r²SCAN+rVV10//rev-vdW-DF2 gives the ALD surface step MoOCl3* + Si* → MoOCl2* + SiCl* on Mo(110) with 10.7 nm⁻² of preadsorbed Si (cell cross-section 1.12 nm^2) (remark: the same calculation in rev-vdW-DF2 missed its lab check on clean surfaces' barriers; the surface itself rearranges) an energy of the transition state less that on the clean surface, both relative to the gas of 2.54 eV.

r²SCAN+rVV10 predicts that Co-doped rocksalt ZnO with 4.17% of the cation sites substituted (cell and ions relaxed to zero stress, single Zn46Co2O48 SQS cell) has a mean Bader charge of Zn of 1.34 e, a mean Bader charge of Co of 1.33 e and a mean Bader charge of O of -1.34 e.

BEEF-vdW on rescaled rev-vdW-DF2 geometries predicts that hydrogen in-diffusion at Rh(100) (most weakly bound atom of a 10.4 atoms/nm² H adlayer (6 per cell), the rest remaining adsorbed, from its most stable subsurface site within 2.15 Å of the surface to its most stable site at a depth of 2.15–4.3 Å) (remark: not checked against measurements; the saddle leads to a state with another adatom moved) has an overall barrier (without zero-point energy) of 0.32 eV.

hybrid DFT (HSE06) gives Mo_Zr in monoclinic ZrO2 (charge -1, spin 3/2, about C1 symmetry, nucleus: Zr with 7 O at 2.06 to 2.27 Å, 3.18 Å from the atom with the most spin) (remark: hardly checked against measurements for such a metal; the isotropic part is numerically unsure by about 3 MHz; the isotropic part lacks core polarization) a principal ⁹¹Zr hyperfine value (smallest in size) of -3.76 MHz, a principal ⁹¹Zr hyperfine value (middle in size) of -4.14 MHz and a principal ⁹¹Zr hyperfine value (largest in size) of -4.73 MHz.

RPBE//r²SCAN+rVV10 gives the reaction SiH3* + H* → SiH4(g) (recombinative desorption) at two neighbouring top atoms (N-SiH3 and N-H) on InN(000-1) with H background coverage around the reaction site (75% H coverage of the top-layer atoms, lateral cell area 1.30 nm²) (remark: not checked against measurements) a reaction energy (to the separated products) of 4.51 eV.

r²SCAN-D4/SMD//B3LYP-D4 gives aqueous silicon–hydrogen bond oxidation in the Si(SiH3)F2–H cluster model of Si with ClO⁻ as the oxidant (3 additional explicit water molecules, 1 M etchant, stepwise oxidation) (remark: this method missed its lab check; only the oxidant's O transfer was searched, and its Cl transfer may be much faster) a Gibbs energy barrier at 25 °C (largest rise from the reactants or any minimum reached first) of 46.7 kJ/mol and a log10 of the Eyring rate per bond in s⁻¹ (25 °C, 1 mol/L of etchant) of 4.6.

DFT (r2SCAN) gives N_O–Sc_Mg in rock salt MgO (global-minimum configuration found for each charge state) (remark: the pair may not be bound; one charge would lose its carrier to a band; not checked against measurements) a transition level above valence band (+2/+1) of -0.20 eV, a pressure coefficient of the transition level's height above the valence band (+2/+1) of -18 meV/GPa and a pressure coefficient of the transition level's depth below the conduction band (+2/+1) of 79 meV/GPa.

LAK on r²SCAN geometries predicts that an O atom (bonded to 1 In, 1 Ga and 1 Zn; 3.30 Å from the defect) at an O vacancy (charge +2; the missing O was bonded to 1 In, 1 Ga and 2 Zn; nearest metals Zn at 2.2 Å, Zn at 2.4 Å, Ga at 2.5 Å, In at 2.6 Å and Ga at 3.5 Å) in amorphous InGaZnO4 (remark: such values missed their lab check; a learned potential made the glass; the sign means little, as η is near 1) has a quadrupole coupling C_Q of ¹⁷O of 4.73 MHz.

DFT (r2SCAN) gives O interstitial close to the Si(001)/HfO2 interface (0.9 Å into the amorphous HfO2 from interface 2, the lower (001) face of Si against HfO2, bonded to 1 Hf + 1 Si at charge 0, bonded to 1 Hf + 1 Si at charge -2) (remark: one site in one model; shallow levels aren't counted; the defect moves or rebonds away from this site) a stable charge across the gap of Si of 0.00 e.

HSE06 ΔSCF on r²SCAN+rVV10 geometries gives a surface Zn atom (bonded to 3 S, and to Br of the adsorbate; 0.1 Å below the adsorbate-free surface's top heavy atom) beside reacted HBr (split into Br (on Zn) and H (on S)) on bare zinc-blende ZnS(110) (adsorbed at an areal density of 0.82/nm²) (remark: its lab check passed, but had no case like this; other products may be lower) a core-level Zn 2p3/2 binding-energy shift (relative to the substrate's own line) of -0.50 eV.

r²SCAN on HSE06 geometries predicts that Al_In–Ga_In in cubic In2O3 (charge +1, spin 1/2, on the In site with 6 O at a mean 2.18 Å and the In site with 6 O at a mean 2.19 Å, about C1 symmetry, nucleus: In with 6 O at 2.12 to 2.35 Å, 2.35 Å from the atom with the most spin) (remark: the isotropic part lacks core polarization) has an isotropic ¹¹⁵In hyperfine coupling a of -36.8 MHz and an axial ¹¹⁵In hyperfine coupling b (A∥ = a + 2b) of -2.16 MHz.

ωB97M-V/SMD//B3LYP-D4 gives aqueous Ti–N bond cleavage by HF and H3O⁺ in the TiF3-NHTi(OH)3 cluster model of an oxidized titanium nitride surface (reactants plus 3 explicit H2O, preformed etchant complex conc. 1 M, incoming group attaches to the metal first) (remark: this method missed its lab check; the metal has fewer neighbors than in many solids, so may react far more easily than its film; the metal may hold too few waters; ωB97M-V's barriers on metals are below measured ones; forms with a further bridge, which can be much lower, were left out) a gas-phase electronic part of the Gibbs energy barrier at 25 °C of 126.8 kJ/mol, a continuum solvation part of the Gibbs energy barrier at 25 °C of -72.8 kJ/mol, a zero-point part of the Gibbs energy barrier at 25 °C of -8.3 kJ/mol, a thermal enthalpy part of the Gibbs energy barrier at 25 °C of -1.6 kJ/mol and an entropic (-TΔS) part of the Gibbs energy barrier at 25 °C of 1.7 kJ/mol.

DFT (r2SCAN) predicts that interstitial Si near the interface of SiO2 on Si(001) (model 3) (1.0 Å from interface 1 in a-SiO2, bonded to 3 O for q = +2 and to 1 H + 3 Si for q = 0) (remark: one site in one model; includes a wider rearrangement of the stack; the defect moves or rebonds away from this site; the same calculation in HSE06 missed its lab check) has an effective correlation energy U (charge +1) of -0.78 eV.

DFT (r2SCAN) predicts that Hg on Al's site in α-Al2O3 in R-3c (net spin 1 μB at charge -2 and 0 μB at charge -3) (remark: such energies were too low in their lab check) has a vertical photoionization energy (electron release from charge -3) of 1.95 eV and a vertical emission energy if radiative (hole capture at charge -3) of 5.20 eV.

DFT (r2SCAN) predicts that Mn_Al in Al1 In1 P2 in P-4m2, #115 has a Bader charge of the Mn atom (defect charge +1) of 1.02 e, a Bader charge of the Mn atom (defect charge 0) of 1.03 e and a Bader charge of the Mn atom (defect charge -1) of 1.02 e.

HISS + transition-state theory with r²SCAN prefactors gives hydrogen interstitial defect in amorphous In-Ga-Zn oxide of metal composition In:Ga:Zn = 1:2:1 (model 6 (171 atoms/cell)) (remark: a learned potential made the glass; the activation energy is too high, to judge by measurements) a log10 of the defect's diffusivity in cm²/s (charge +1, at 100 °C) of -15.7, a log10 of the defect's diffusivity in cm²/s (charge +1, at 200 °C) of -12.9, a log10 of the defect's diffusivity in cm²/s (charge +1, at 300 °C) of -11.1 and a log10 of the defect's diffusivity in cm²/s (charge +1, at 400 °C) of -9.8.